First-principles data

## Mg3Zn5S7Se (P3m1), -1% biaxial strain in the (11-20) plane
PBE+D4 results
calculated band gap: 1.73 eV

## AlN6Sc2Y3 (P3m1)
GGA-PBE results
lattice constant a: 3.300 Å
lattice constant c: 16.05 Å
density: 5.130 g/cm³
mean distance to the nearest neighbour: 2.305 Å
shortest distance from Y to its first shell of neighbours: 2.384 Å
longest distance from Y to its first shell of neighbours: 2.399 Å

## CsCl-type AuCd
BLYP results
density of states within about 0.2 eV of the Fermi level: 0.292 states/eV per atom
mean Fermi velocity: 14.48 10⁵ m/s

## SbTaP2I2 (P-6m2), on the lattice of SbTaAs2I2
PBE+D3(BJ) results
density of states within about 0.2 eV of the Fermi level: 0.513 states/eV per atom

## Ca2CuS3 (P-6)
GGA-PBE results
energy of formation: -1.08 eV per atom

## ordered Ga1.5Al0.5O3 (R3), uniaxial [11-20] strain of +3.6%, laterally clamped
GGA-PBEsol results
energy relative to the unstrained cell: 13.91 meV/atom
uniaxial stress, positive in tension: 13.14 GPa

## Ge2O8PbSi (Cmm2)
GGA-PBEsol results
mean electron mass: 0.19 electron masses

## AlGaN6Sc4 (P4/nmm), under biaxial strain of +0.75% in the (100) plane
PET-OMAD-S (machine-learned potential) results
volume: 10.6 Å³ per atom

## VRu3B4 (P63/m)
GGA-PBE results
volume: 10.0 Å³ per atom

## Cl6Cs2PbSn (P4/m), [110] axis strained uniaxially by -1%
GGA-PBEsol results
calculated band gap: 1.26 eV

## ordered In0.5Al0.5Sb (R3m), [0001] axis strained uniaxially by -1%
GGA-PBE results
volume: 32.9 Å³ per atom

## PbZrO3 (P4mm), on the lattice of PbTiO3
DFT-LDA results
mean electron mass: 0.29 electron masses